Compound & Case & Theory & Remark & log10 of the reactive uptake coefficient at 300 °C, excluding site blocking by the layer \\
\hline
dissociation of adsorbed CH$_{3}$OH into CH$_{2}$OH* and H* on Ru(0001) carrying 0.6 p-cymene per nm² & 1.59 nm² cell, cymene: p-cymene & harmonic transition-state theory on r²SCAN+rVV10//rev-vdW-DF2 & the same calculation in rev-vdW-DF2 missed its lab check on clean surfaces' barriers; any barrier to entering the layer is left out & -1.8 \\
HCOOH* → HCO* + OH* on CH$_{2}$CHCH$_{2}$/Mo(110) (CH$_{2}$CHCH$_{2}$ precoverage = 2.7 nm⁻²) & lateral cell area: 1.12 nm² & harmonic transition-state theory on optB88-vdW//rev-vdW-DF2 & the same calculation in rev-vdW-DF2 missed its lab check on clean surfaces' barriers; any barrier to entering the layer is left out & 0.0 \\